Calculated properties

Compound	Space group	Theory	K_0 [GPa]
ScTi3N4	C2/m	DFT (r2SCAN)	272